First-principles data

Crystal & Symmetry & Method & Remark & Result \\
\hline
Rh$_3$Zr$_2$Y & P4/mmm, #123 & PBEsol & doubtful & electronic density of states near the Fermi level (within about 0.2 eV) 0.848 states/eV per atom \\
ordered ZnGa$_{0.5}$Al$_{0.5}$ & C2/m, #12 & LDA & - & electronic density of states near the Fermi level (within about 0.2 eV) 0.282 states/eV per atom; mean carrier speed at the Fermi energy 13.87 10⁵ m/s \\
SnCuPdZn & I$\bar{4}$m2, #119 & rev-vdW-DF2 & - & electronic density of states near the Fermi level (within about 0.2 eV) 0.329 states/eV per atom; mean carrier speed at the Fermi energy 7.405 10⁵ m/s \\
Ir$_2$Ti$_2$Ca & I4/mmm, #139 & HSE06 & - & electronic density of states near the Fermi level (within about 0.2 eV) 0.574 states/eV per atom \\